compound; space group; system; method; remark; result
clean m-ZrO2(-111); -; intact adsorbed SiMe2(NMe2)2, coverage 0.75 per nm²; r2SCAN on r2SCAN+rVV10 geometries; -; vacuum-level shift upon adsorption (vs. the adsorbate-free surface) -1.09 eV
the reaction Si(CH3)(OCH(CH2N(CH3)2)(CH3))* → SiOCH(CH2N(CH3)2)(CH3)* + CH3* on Cu(111); -; -; r2SCAN+rVV10//rev-vdW-DF2; the same calculation in rev-vdW-DF2 missed its lab check; Ea from the adsorbed reactant 1.46 eV
adsorbate-free Mo (110) facet; -; C atom (bonded to 3 H and C) of intact adsorbed BuNH2, coverage 0.89 per nm²; r2SCAN on r2SCAN+rVV10 geometries; the hole is probably overscreened in this small cell; "QTAIM charge of C in the presence of the core hole, including the hole's charge -1.11 e; increase in the adsorbate's Bader electron population with the core hole (an overestimate of the charge transfer) 0.33"
gas-phase dissociation Hf(NMe2)2(OH)2 → Hf(NMe2)2(OH) + OH; -; -; PBE0-D3(BJ)//ωB97X-D3(BJ); not checked against measurements; bond dissociation energy at 0 K 5.52 eV
MoOCl4* → MoCl4* + O* on the Si-terminated tetragonal MoSi2(112) surface; -; -; r2SCAN+rVV10//rev-vdW-DF2; "this method puts whole depositions too far uphill; the surface itself rearranges"; energy of reaction with all species adsorbed separately -0.48 eV
clean RuAl(110) surface; -; "C atom (in C2H6Si; bonded to 3 H and Si; one of 2 alike) of reacted SiMe3Cl (split into C2H6Si (on Ru), CH3 (on Ru) and Cl (on Al and Ru)), coverage 1.00 per nm²"; RPBE ΔSCF on r2SCAN+rVV10 geometries; "its lab check passed, but had no case like this; other products may be lower"; Fermi-referenced C 1s XPS binding energy calibrated to a single measured peak 283.54 eV
slab model of the antipolar orthorhombic Pbca HfO2 (100) surface (free-standing, 6 cation layers); -; indexed on a 10.0 × 5.2 × 5.0 Å cell, with 1 HCl taken up on each face per 26 Å² cell; PBEsol on r2SCAN+rVV10 geometries; not checked against measurements; "surface formation energy (mean of both faces, relative to the crystal and free HCl at 0 K) 0.77 J m-2; E_form from bulk monoclinic P21/c and free molecular HCl at 0 K 253.3 meV per cation; E_rel of the parent crystal (reference: bulk monoclinic P21/c) 42.3 meV per cation; average adsorption energy E_ads per HCl molecule, referenced to the clean slab (negative if favourable) -1.932 eV"
non-crystalline Si4O5N2; -; reaction Si-N + HF → Si-F + H-N of one molecule with one Si-N bond, at one 1.84 Å bond picked for a low product, with the attacked Si bonded to 3 O and 1 N, and the leaving N to 3 Si at angles of 110° and 142° to the bond; r2SCAN+rVV10; "not checked against measurements; a learned potential made the glass"; insertion energy of the intact molecule from the gas phase to a site beside the bond in the empty glass -0.16 eV
Ir; No. 225; free-standing wire, 0.84 nm across and running along [100],, 15 atoms per repeat, 300 K, current along the wire; DFT-r2SCAN; "not checked against measurements; the relaxation wasn't fully converged; magnetic here, unlike the bulk, perhaps spuriously; functionals differ widely on its moments; a lower magnetic state may have been missed"; "ballistic conductance Gb 6.78 G₀; Sharvin conductance per unit cross section GSh/A 0.943 ×10¹⁵ S/m²; ballistic conductance per unit area relative to bulk 0.466; electrical conductivity normalized to the bulk value for the same constant relaxation time 0.186; percentage of ballistic conductance carried by majority-spin electrons 42 %"
aqueous Ga–Sb oxidation reaction between Br2 and the GaCl2(H2O)–SbH2 molecular cluster model of GaSb; -; 3 further explicit waters, etchant at 1 mol/L, multistep oxidation; LC-ωPBE-D3(BJ)/SMD//B3LYP-D4; "this method missed its lab check; no saddle was found, so a constrained structure stands in for it; in ωB97M-V/SMD it lies below a neighboring minimum, so is no barrier from that side; includes the metal's uptake of water; the metal may hold too few waters"; Gibbs energy of the first transition state relative to the separated reactants (Sb-Br forms and Br-Br breaks, 25 °C) -0.1 kJ/mol
wurtzite GaN doped with 29.2% Sc on the cation sites; -; stress-free, one quasi-random Ga34Sc14N48 cell, uniform polarization reversal through the layered hexagonal structure; DFT (LDA); -; spontaneous polarisation along c, taken as half the switched charge 121.5 μC/cm²
aqueous cleavage of the Si-C bond of Si(OH)3-CH2Cl (a cluster model of a low-k film, as made or after a plasma) by HF2⁻; -; 3 further explicit waters, etchant at 1 mol/L, associative path; ωB97M-V/SMD//B3LYP-D4; this method missed its lab check; "complexation free energy at 25 °C (reactant complex minus separated reactants) 7.6 kJ mol⁻¹; G(TS1) − G(separated reactants) for Si–F bond formation with H transfer at 25 °C 48.9 kJ mol⁻¹; Gibbs energy of the addition intermediate at 25 °C measured from the isolated reactants 34.1 kJ mol⁻¹; ΔG‡ of TS2 for Si–C cleavage with 3 H transfers at 25 °C, measured from the separated reactants 128.2 kJ mol⁻¹; ΔG(separated reactants → product complex) at 25 °C -93.7 kJ mol⁻¹"